the aqueous cleavage of the Si-C bond of Si(CH2SiH3)2(OH)-CH2SiH3 (a cluster model of SiC or SiCO) by acid hydrolysis with H3O⁺ (3 further explicit waters, etchant at 1 mol/L, dissociative path) was studied in ωB97M-V/SMD//B3LYP-D4 (remark: this method missed its lab check; no saddle was found, so a constrained structure stands in for it; in ωB97M-V/SMD it lies below a neighboring minimum, so is no barrier from that side; probably too high, as the hydronium must stay beside the bond), where its Gibbs energy of the fourth transition state relative to the separated reactants (Si-O forms and H transfer, 25 °C) equals 110.7 kJ/mol.

layered hexagonal (held flat) Al0.75Sc0.25N with Zn on 4.17% of the cation sites and O on 4.17% of the anion sites (stress-free, one quasi-random Al34Sc12Zn2N46O2 cell) was studied in r²SCAN (remark: not checked against measurements), where its unit-cell edge length a equals 3.401 Å and its unit-cell dimension along the c axis equals 4.277 Å.

dissociative attachment of a free electron to an isolated PO molecule to form P⁻ and O was studied in CCSD(T)//ωB97X-D3(BJ) (remark: not checked against measurements), where its thermodynamic threshold energy at 0 K equals 5.31 eV.

The intrinsic stacking fault on (111) in AlSb (F-43m) (under 2% tensile biaxial strain in the plane, repeated every 49 Å) was studied in HSE06 on r2SCAN geometries (remark: not checked against measurements), where its calculated band gap of the perfect crystal equals 1.442 eV.